| crystal | case | theory | remark | result |
|---|---|---|---|---|
| amorphous oxide with a metal composition of In:Ga:Zn = 2:3:1 | O atom (of a hydroxyl; neighbours Zn at 1.99 Å (which has 5 O), In at 2.12 Å (5 O); H at 0.984 Å; 0.98 Å from the defect) at interstitial H (charge -1; as a hydroxyl; nearest metals Zn at 2.4 Å, Ga at 2.6 Å, In at 2.7 Å, In at 2.8 Å and Ga at 3.0 Å) | HSE06 ΔSCF on r2SCAN geometries | a learned potential made the glass; it may ionize in a larger cell; metals trap two of the electrons, and in HSE06 such forms are almost never as stable as charge +1; without the cell's charged background, about 0.2 eV higher per unit of positive charge | ΔEB(O 1s) with respect to the pristine-film O average 0.62 eV |
| Ir(111) (clean) | band of the skeletal bend at CH bonded to two C and Ru (the higher in wavenumber of 2 such; one mode per cell) at the reacting site after the step Ru(EtCp)2 → C14H17Ru* + H* (Ru(EtCp)2 dissociates at a C-H bond of an ethyl's CH3), cell covering 1.0 square nanometres | DFT-PBEsol | not checked against measurements; the product may have lower forms | IR intensity per cell from the dynamic dipole normal to the surface 0.0 km/mol |
| atomic F on the Cu(100) surface | 1.7 F atoms/nm², most stable site | RPBE on rescaled rev-vdW-DF2 geometries | the same calculation in rev-vdW-DF2 missed its lab check on pure metals; has an imaginary mode, so a lower structure may lie near | binding energy of F with respect to gaseous HF less half a H2 molecule, negative if exothermic -0.16 eV |
| supported Co_2 cluster on NH2- and NH-covered β-Si3N4(10-10) (4.5 and 4.5 per nm², respectively) | non-reacted adsorption configuration | r2SCAN+rVV10 | this method missed its lab check; may include a change of the surface itself; an atom lies within the surface | ΔE(upright or heaped − flat-lying) 0.09 eV |
| zircon (ZrSiO4) | P_Si–H_i pair, charge -2, atom: O with 1 P at 1.81 Å and 2 Zr at 2.05 Å, 1.8 Å from the defect | HSE06 ΔSCF on r2SCAN geometries | such values missed their lab check | O 1s core-level shift relative to the perfect crystal -1.72 eV |
| Rh(acac)(cod) adsorbed on Rh(211) precovered with 4.5 Si per nm² | 1.78 nm² cell, acac: acetylacetonate, cod: 1,5-cyclooctadiene | RPBE//rev-vdW-DF2 | the same calculation in rev-vdW-DF2 missed its lab check on clean surfaces | adsorption energy (negative values indicate binding) -0.20 eV |
| O vacancy with added H near the amorphous SiO2/amorphous InGaZnO4 interface | z = 6.4 Å into amorphous InGaZnO4, with z = 0 at interface 1 | DFT-r2SCAN | one site in one model; the defect moves or rebonds away from this site; a lower structure may be missing; the passivant doesn't stay bonded at the defect; includes a wider rearrangement of the stack; an unsure charge correction; its depth differs with its charge; not checked against measurements | energy of reaction for passivation, atoms referenced to H2 molecules, Fermi energy at midgap of a-InGaZnO4 (negative = exothermic) -1.24 eV |
| ferroelectric orthorhombic HfO2 | Y_Hf center, charge +1, spin 1, about C1 symmetry, nucleus: Hf with 7 O at 2.05 to 2.21 Å, 4.2 Å from the atom with the most spin | r2SCAN on HSE06 geometries | a lower, rearranged state exists; the defect's images may have set the spin's place; the electron may be partly the host's own | Voronoi atomic spin population ρ -0.017 electrons |